Computed values

| compound | space group | method | remark | excess enthalpy over a mechanical mixture of P63/mmc Ru₃Ge and P63/mmc Ru₃Ga [meV atom⁻¹] |
|---|---|---|---|---|
| ruthenium gallium germanide (Ru₆GaGe) | P-6m2, hexagonal | LDA | doubtful: the cell and its end members may not have kept one structure | 0.217 |